Calculations on Fe2PdAl2B2 in Cmmm (-0.8% biaxial strain in the (001) plane) with HSE yield a calculated band gap of 0.0 eV.
Calculations on HfSiGe₂O₈ in C2/m, #12 with PBEsol+U yield a calculated band gap of 2.2 eV.
Calculations on C₇H₉NO₂S in P1, #1 with DD-RSH-CAM yield a calculated band gap of 7.2 eV.
With OFR2, we obtain for CoPtRu2Si5 in P3m1 (on the lattice of CoPtNi2Si5) a calculated band gap of 0.0 eV.